compound, space group, functional, result
Y8Ge3SbTe4, R-3m, r²SCAN+rVV10, states at the Fermi level per eV per atom of its element (Y 4d) 0.26; states at the Fermi level per eV per atom of its element (Ge 4s) 0.001; states at the Fermi level per eV per atom of its element (Ge 4p) 0.063; states at the Fermi level per eV per atom of its element (Sb 5s) 0.001; states at the Fermi level per eV per atom of its element (Sb 5p) 0.046; states at the Fermi level per eV per atom of its element (Te 5s) 0.001
Ba4PbTeBr2, "P2/m, #10", r²SCAN+rVV10, states at the Fermi level per eV per atom of its element (Ba 5d) 0.26; states at the Fermi level per eV per atom of its element (Pb 6s) 0.001; states at the Fermi level per eV per atom of its element (Pb 6p) 0.62; states at the Fermi level per eV per atom of its element (Te 5s) 0.00; states at the Fermi level per eV per atom of its element (Te 5p) 0.004; states at the Fermi level per eV per atom of its element (Br 4p) 0.007
Ca2Ir2Ge, "C2/c, #15", r2SCAN, states at the Fermi level per eV per atom of its element (Ca 3d) 0.091; states at the Fermi level per eV per atom of its element (Ir 5d) 0.17; states at the Fermi level per eV per atom of its element (Ge 4s) 0.016; states at the Fermi level per eV per atom of its element (Ge 4p) 0.18
La12Co5Ge, Immm, r2SCAN, states at the Fermi level per eV per atom of its element (La 5d) 0.61; states at the Fermi level per eV per atom of its element (La 4f) 0.064; states at the Fermi level per eV per atom of its element (Co 3d) 0.34; states at the Fermi level per eV per atom of its element (Ge 4s) 0.014; states at the Fermi level per eV per atom of its element (Ge 4p) 0.27
CsRb2CeI8, "P2/m, #10", r²SCAN+rVV10, states at the Fermi level per eV per atom of its element (Ce 5d) 0.00; states at the Fermi level per eV per atom of its element (Ce 4f) 3.95; states at the Fermi level per eV per atom of its element (I 5p) 0.033
V2Co3Ga3, "Immm, #71", r2SCAN, states at the Fermi level per eV per atom of its element (V 3d) 0.66; states at the Fermi level per eV per atom of its element (Co 3d) 0.41; states at the Fermi level per eV per atom of its element (Ga 4s) 0.015; states at the Fermi level per eV per atom of its element (Ga 4p) 0.098
LaRhGa2, "Cmcm, #63", r2SCAN, states at the Fermi level per eV per atom of its element (La 5d) 0.68; states at the Fermi level per eV per atom of its element (La 4f) 0.071; states at the Fermi level per eV per atom of its element (Rh 4d) 0.34; states at the Fermi level per eV per atom of its element (Ga 4s) 0.062; states at the Fermi level per eV per atom of its element (Ga 4p) 0.35
TaMoFe, "P4/nmm, #129", r2SCAN, states at the Fermi level per eV per atom of its element (Ta 5d) 0.47; states at the Fermi level per eV per atom of its element (Mo 4d) 0.34; states at the Fermi level per eV per atom of its element (Fe 3d) 0.45
Ca5Al, "Cmmm, #65", r2SCAN, states at the Fermi level per eV per atom of its element (Ca 3d) 0.58; states at the Fermi level per eV per atom of its element (Al 3p) 0.52
K3Ce3MgSe8, R-3m, r²SCAN+rVV10, states at the Fermi level per eV per atom of its element (Ce 5d) 0.007; states at the Fermi level per eV per atom of its element (Ce 4f) 4.65; states at the Fermi level per eV per atom of its element (Se 4p) 0.005
GaZrSe, "I4/mmm, #139", r2SCAN, states at the Fermi level per eV per atom of its element (Ga 4s) 0.019; states at the Fermi level per eV per atom of its element (Ga 4p) 0.43; states at the Fermi level per eV per atom of its element (Zr 4d) 0.50; states at the Fermi level per eV per atom of its element (Se 4p) 0.18
YCo3Al2, "P6/mmm, #191", r2SCAN, states at the Fermi level per eV per atom of its element (Y 4d) 0.36; states at the Fermi level per eV per atom of its element (Co 3d) 0.65; states at the Fermi level per eV per atom of its element (Al 3p) 0.22
CaNi2Si3, "Cmcm, #63", r2SCAN, states at the Fermi level per eV per atom of its element (Ca 3d) 0.19; states at the Fermi level per eV per atom of its element (Ni 3d) 0.20; states at the Fermi level per eV per atom of its element (Si 3p) 0.18
Mg5Ni6Sn, "Cmmm, #65", r2SCAN, states at the Fermi level per eV per atom of its element (Ni 3d) 0.74; states at the Fermi level per eV per atom of its element (Sn 5s) 0.052; states at the Fermi level per eV per atom of its element (Sn 5p) 0.50
EuNi5In, "R-3m, #166", r2SCAN, states at the Fermi level per eV per atom of its element (Eu 5d) 0.28; states at the Fermi level per eV per atom of its element (Eu 4f) 2.04; states at the Fermi level per eV per atom of its element (Ni 3d) 0.81; states at the Fermi level per eV per atom of its element (In 5s) 0.079; states at the Fermi level per eV per atom of its element (In 5p) 0.33
ScPdAl3, "Pnma, #62", r2SCAN, states at the Fermi level per eV per atom of its element (Sc 3d) 0.96; states at the Fermi level per eV per atom of its element (Pd 4d) 0.15; states at the Fermi level per eV per atom of its element (Al 3p) 0.28
TiMo2C2, "C2/c, #15", r2SCAN, states at the Fermi level per eV per atom of its element (Ti 3d) 0.50; states at the Fermi level per eV per atom of its element (Mo 4d) 0.68; states at the Fermi level per eV per atom of its element (C 2p) 0.085
FeRhIrGa, "F-43m, #216", r2SCAN, states at the Fermi level per eV per atom of its element (Fe 3d) 0.90; states at the Fermi level per eV per atom of its element (Rh 4d) 0.61; states at the Fermi level per eV per atom of its element (Ir 5d) 0.28; states at the Fermi level per eV per atom of its element (Ga 4s) 0.020; states at the Fermi level per eV per atom of its element (Ga 4p) 0.16
YSc2Zr3N6, "C2/m, #12", r2SCAN, states at the Fermi level per eV per atom of its element (Y 4d) 0.27; states at the Fermi level per eV per atom of its element (Sc 3d) 0.29; states at the Fermi level per eV per atom of its element (Zr 4d) 0.49; states at the Fermi level per eV per atom of its element (N 2p) 0.087
Ba2Sr3Sn4, "P21/c, #14", r2SCAN, states at the Fermi level per eV per atom of its element (Ba 5d) 0.65; states at the Fermi level per eV per atom of its element (Sr 4d) 0.60; states at the Fermi level per eV per atom of its element (Sn 5s) 0.007; states at the Fermi level per eV per atom of its element (Sn 5p) 1.14
Sc3HfZn8, P3m1, r2SCAN, states at the Fermi level per eV per atom of its element (Sc 3d) 1.23; states at the Fermi level per eV per atom of its element (Hf 5d) 1.34; states at the Fermi level per eV per atom of its element (Zn 3d) 0.015
Ba2PtIn7, "P-4m2, #115", r2SCAN, states at the Fermi level per eV per atom of its element (Ba 5d) 0.46; states at the Fermi level per eV per atom of its element (Pt 5d) 0.32; states at the Fermi level per eV per atom of its element (In 5s) 0.067; states at the Fermi level per eV per atom of its element (In 5p) 0.34
Rh4CuIn3, "P4/mmm, #123", r2SCAN, states at the Fermi level per eV per atom of its element (Rh 4d) 0.63; states at the Fermi level per eV per atom of its element (Cu 3d) 0.24; states at the Fermi level per eV per atom of its element (In 5s) 0.017; states at the Fermi level per eV per atom of its element (In 5p) 0.11
YFe2Co9, "P4/mbm, #127", r2SCAN, states at the Fermi level per eV per atom of its element (Y 4d) 0.46; states at the Fermi level per eV per atom of its element (Fe 3d) 0.67; states at the Fermi level per eV per atom of its element (Co 3d) 0.88